First-principles data

FeCoPt2 (Pmmm) | PET-OMat-S (machine-learned potential) (remark: without LO-TO splitting) | highest optical phonon frequency at Γ: 250 cm⁻¹